| compound | symmetry | case | theory | remark | result | measured |
|---|---|---|---|---|---|---|
| trigonal AuGeP | P3m1 | - | r2SCAN meta-GGA | - | elastic constant C13 85.52 GPa; elastic constant C33 156.6 GPa; elastic constant C44 22.60 GPa; Poisson's ratio (Hill average) 0.366; longitudinal speed of sound in a polycrystal 3.919 km/s; transverse speed of sound in a polycrystal 1.804 km/s | - |
| trigonal Ca₂Sb₂Sr | P3̄m1 | - | EV93 | - | mean electronic relative permittivity 7.558; long-wavelength refractive index (mean over directions) 2.749 | - |
| monoclinic Ag₂Al₂SSeTe₂ | C2 | - | PET-OMAD-S (machine-learned potential) | - | volume 25.7 Å³ per atom | - |
| orthorhombic AsGaIn₄Sb₄ | Imm2 | - | r2SCAN meta-GGA | - | volume 32.5 Å³ per atom | - |
| orthorhombic MnV₃ | Cmmm | - | DFT (PBEsol) | - | transverse speed of sound in a polycrystal 3.295 km/s; elastic Debye temperature 479.1 K | - |
| rhombohedral Au₃BaSi | R3m | - | r2SCAN meta-GGA | - | volume 23.3 Å³ per atom | - |
| Mg2SnO4 | Pbam | - | r2SCAN meta-GGA | - | highest zone-centre vibration of the computed cell 704.0 cm⁻¹ | - |
| cubic CoRu₇ | Fm3̄m | - | PET-OMat-S (machine-learned potential) | - | longitudinal speed of sound in a polycrystal 6.504 km/s; transverse speed of sound in a polycrystal 3.728 km/s; elastic Debye temperature 518.7 K | - |
| orthorhombic Sb₂Se₅ | Fdd2 | - | DFT (PBEsol) | - | volume 38.3 Å³ per atom | - |
| trigonal IrO₆RuSr | P312 | - | SevenNet-l3i5 (machine-learned potential) | - | energy of formation -1.36 eV per atom | - |
| h-BN | - | +4.5% shear strain between [1-100] and [0001] | HSE06 hybrid DFT | - | calculated band gap 5.51 eV | unstrained BN (hexagonal, P63/mmc): band gap 5.95 eV |
| monoclinic AgBaSn | C2 | - | BLYP | - | density of states within about 0.4 eV of the Fermi level 0.372 states/eV per atom | - |
| rhombohedral ordered Ga₀.₅In₀.₅As | R3̄m | - | HSE06 hybrid DFT | - | energy of formation -0.05 eV per atom | - |
| tetragonal ordered Sn₀.₅Ge₀.₅O | P4mm | -3% biaxial strain in the (001) plane | r2SCAN+rVV10 | - | volume 14.7 Å³ per atom | - |
| monoclinic Ba₂O₆TaY | C2/m | - | DFT-LDA | - | volume 14.5 Å³ per atom | - |
| tetragonal ordered Mg₀.₅Hg₀.₅Te | P4̄m2 | -0.5% biaxial strain in the (001) plane | B3LYP+SOC | - | calculated smallest direct gap 1.232 eV; energy relative to the unstrained cell 0.228 meV/atom; mean in-plane stress, positive in tension -0.206 GPa | - |
| rhombohedral In₃N₇Sc₄ | R3m | -1.5% uniaxial strain along [0001] | r2SCAN meta-GGA | - | lowest optical phonon at the zone centre (negative if imaginary) 69.91 cm⁻¹; mean electronic relative permittivity 8.516; long-wavelength refractive index (mean over directions) 2.918 | - |
| cuprite Cu₂O | - | +3% biaxial strain in the (111) plane, other dimensions held | r2SCAN meta-GGA | - | mean in-plane stress, positive in tension 6.846 GPa | - |
| NbNi2Si2 | P4/mbm | - | PET-OMat-S (machine-learned potential) | without LO-TO splitting | top optical phonon 378 cm⁻¹ | - |
| L12 Co₃Ti | Pm3̄m | -2.4% biaxial strain in the (110) plane | PET-OMat-S (machine-learned potential) | - | lowest optical phonon at the zone centre (negative if imaginary) 186.6 cm⁻¹ | - |
| Cs3Au2Br | Immm | - | r2SCAN meta-GGA | - | mean electron mass 0.52 electron masses | - |
| monoclinic N₃NbV₅ | Cm | - | r2SCAN meta-GGA | - | density of states within about 0.4 eV of the Fermi level 0.570 states/eV per atom; highest zone-centre vibration of the computed cell 680.2 cm⁻¹; energy of mixing from Nb2N and V2N in the P-31m structure 38.52 meV/atom | - |
| trigonal CMgO₃ | P321 | -2% uniaxial strain along [0001] | r2SCAN meta-GGA | - | mean transverse strain 0.358 % | - |
| HgGa4As4Se | R3m | - | PET-OMAD-S+D3(BJ) (machine-learned potential) | - | shear modulus (Hill average) 31.98 GPa; Young's modulus (Hill average) 82.68 GPa; elastic constant C11 113.4 GPa; elastic constant C12 42.19 GPa; elastic constant C13 38.28 GPa; elastic constant C33 135.3 GPa | - |